Task: estimate the r2SCAN + harmonic transition-state theory result for a Si dangling bond (backed by two O and one Si) near the interface of SiO2 on Si(001) (model 2) (0.9 Å into the amorphous SiO2 from interface 1, total charge 0, reaction: Si-H → H in one of that atom's back bonds) (remark: one path at one site in one model; the bonds that change differ from those named; only H's modes are counted; no tunnelling; the same calculation in HSE06 missed its lab check).
Answer: forward H/D kinetic isotope effect at 125 °C 1.7, forward H/D kinetic isotope effect at 400 °C 1.5, hydrogen/deuterium rate ratio of the back reaction at 125 °C 1.4 and hydrogen/deuterium rate ratio of the back reaction at 400 °C 1.4